According to r2SCAN+rVV10, P42/nmc HfO2 containing 3.12 cation% Ca, compensating O vacancies on 1.56% and further uncompensated O vacancies on 1.56% of the O sites (zero pressure, one Hf31CaO62 SQS) (remark: not checked against measurements; the tetragonal cell is distorted, and is tetragonal only on average) has a Hill average of the bulk modulus, K_H of 209 GPa and a G_H of 73 GPa.

At the rev-vdW-DF2 level, the band of the Si-Cl stretch of Cl bonded to Si (one mode per cell) at the reacting site after the step GeCl4(g) → GeCl3* + Cl* (at two bonded surface atoms (bare Si and bare Si)) on otherwise H-saturated Si(110) surface (1.3 nm² per periodic cell) (remark: the product may have lower forms) shows a harmonic vibrational wavenumber ν̃ of 501 cm⁻¹.

At the r2SCAN level, Cd incorporated on the Ga sublattice in wurtzite gallium mononitride (charge state -1) (remark: such values missed their lab check) shows a N 1s BE(defective) − BE(pristine), initial state only, 3-atom mean for the lower-valued of 2 kinds of site at 2.2 Å from the defect centre of -0.99 eV and an initial-state ΔE_B(N 1s) w.r.t. perfect crystal (one atom at r = 2.2 Å from defect center, higher-valued of 2 site types at this r) of -0.93 eV.

At the r2SCAN+rVV10 level, the reaction O-H* + ZnEt2 → O-ZnEt* + C2H6 (first ligand exchange) on AlN(10-10) with OH and H coadsorbed on all surface Al and N sites, respectively (one per site) (A_cell = 0.93 nm²) (remark: not checked against measurements) shows an energy change on reactant adsorption (adsorbed minus separated) of -0.98 eV, an energy of reaction ΔE_r (reactants and products both separated) of -1.48 eV, a reaction energy from isolated reactants to adsorbed products (before desorption) of -1.79 eV and a gaseous product desorption energy of 0.31 eV.

At the transition-state theory on r2SCAN+rVV10 level, one Ar atom in Ta3N5 in non-crystalline form (closest guest–host pair Ar···N at 2.61 Å, in one cell's bottleneck centred 1.65 Å from the nearest atom of the glass without the guest) (remark: not checked against measurements; a learned potential made the glass; bonds of the glass change; what the saddle joins is unconfirmed; the barrier is only a lower bound for its path; a lower path may be missing; uncertain by an order of magnitude or more; a real film may be far more permeable) shows a common logarithm of that cell's permeation coefficient in mol/(m s Pa) for a dilute gas at 25 °C of -109.5, a common logarithm of that cell's permeation coefficient in mol/(m s Pa) for a dilute gas at 200 °C of -74.3 and a common logarithm of that cell's permeation coefficient in mol/(m s Pa) for a dilute gas at 400 °C of -56.5.

At the LAK ΔSCF on r2SCAN geometries level, an In atom (with a share of the trapped electrons; neighbours O at 2.18, 2.18, 2.28 and 2.34 Å; nearest metal In at 3.16 Å; 2.04 Å from the defect) at an O vacancy (charge 0; the missing O was bonded to 3 In and 1 Zn; nearest metals In at 2.0 Å, Zn at 2.4 Å, In at 2.5 Å, In at 2.5 Å and In at 3.0 Å) in amorphous In-Ga-Zn-O (In:Ga:Zn = 1:3:6) (remark: not checked against measurements; a learned potential made the glass; it may ionize in a larger cell) shows a core-electron binding energy shift ΔCEBE of In 3d from the In mean in the defect-free film of -0.58 eV.

According to DD-PBE0 on HSE06 geometries, Ge incorporated on the Zr sublattice adjacent to Ge incorporated on the Zr sublattice in monoclinic zirconium(IV) oxide (charge +1, spin 1/2, about Ci symmetry, nucleus: Zr with 7 O at 2.01 to 2.31 Å, 2.26 Å from the atom with the most spin, mean of 2 alike) (remark: the isotropic part is numerically unsure by about 3 MHz; the isotropic part lacks core polarization) has a ⁹¹Zr Fermi contact term A_iso of 2.30 MHz.

According to r2SCAN-D4/SMD//B3LYP-D4 with 12 explicit outer waters, coordination of the C2H3O2⁻ anion to [Fe(C2H3O2)2(H2O)4]⁺ in water to yield neutral [Fe(C2H3O2)3(H2O)3] and release one H2O (ligand, in any protonation state: acetate) (remark: the same calculation in ωB97M-V/SMD missed its lab check; the method's mean absolute error on like measurements is 2.9 log units) has a log K for binding at 25 °C of 2.8.

According to G0W0@ωB97X-D3(BJ)//ωB97X-D3(BJ), gaseous GaMe2(OCH2CF3) (name: dimethyl(2,2,2-trifluoroethoxo)gallium) (remark: not checked against measurements) has a binding energy of occupied level 14, counted from the highest, with levels of like energy grouped of 18.7 eV, a binding energy of occupied level 15, counted from the highest, with levels of like energy grouped of 20.1 eV, a binding energy of occupied level 16, counted from the highest, with levels of like energy grouped of 22.0 eV, a binding energy of occupied level 17, counted from the highest, with levels of like energy grouped of 22.2 eV, a binding energy of occupied level 18, counted from the highest, with levels of like energy grouped of 22.4 eV and a binding energy of occupied level 19, counted from the highest, with levels of like energy grouped of 24.4 eV.

At the PBEsol ΔSCF on r2SCAN+rVV10 geometries level, a surface O atom (bonded to 2 Ga, and to Ga of the adsorbate; 0.4 Å above the adsorbate-free surface's top heavy atom) beside reacted GaEt3 (split into C4H10Ga (on O) and C2H5 (on Ga)) on bare β-Ga2O3(010) (coverage 0.73 per nm²) (remark: its lab check passed, but had no case like this; the surface is metastable, as it has a lower form; other products may be lower) shows an O 1s binding energy (referenced to the vacuum level of the adsorbate-free surface, calibrated to one measured line) of 537.26 eV and a ΔE_B(O 1s) relative to the substrate line of 0.83 eV.

According to r2SCAN+rVV10, the band of the bend of OH bonded to three Mg (mixed with the bend of OH bonded to Hf and three Mg; the 4th highest in wavenumber of 4 such; 6 modes per cell) at the reacting site after the step O-H* + Hf(NMe2)4 → O-Hf(NMe2)3* + HNMe2 on hydroxylated MgO(111) surface (13.1 bridging OH/nm²) (0.9 nm² per periodic cell) (remark: such values missed their lab check in r2SCAN+rVV10; the product may have lower forms; less sure, as it couples to atoms that were held) has an intensity-weighted centroid of the harmonic frequencies of 606 cm⁻¹ and a harmonic band position after H → D exchange of 501 cm⁻¹.

At the HSE06-D3(BJ)//r2SCAN+rVV10 level, the etch step (*N)Si(OH)3 + H2O(g) + H2O(g) → *NH + H2O(g) + Si(OH)4(g) (H2O breaking the last Si-N back bond, with a second H2O as the proton's relay; once the site has reacted with 2 H2O) on amorphous Si3N4 with NH2 and NH surface densities of 4.3 and 4.3 nm⁻² (scission of the 1.75 Å bond at the Si with starting bonds Si-O 1.62, 1.64, 1.64 Å and Si-N 1.75 Å, in-plane cell area 1.16 nm²) (remark: not checked against measurements; its edge-sharing tetrahedra may be unusually reactive; one patch of a glass that a learned potential made; one site of one small amorphous model; the surface is metastable, as it has a lower form) shows an energy of reaction for infinitely separated reactants and products of 0.16 eV, a reaction energy from separated reactants to adsorbed products of -1.60 eV and a desorption energy E_des of both gas-phase products of 1.76 eV.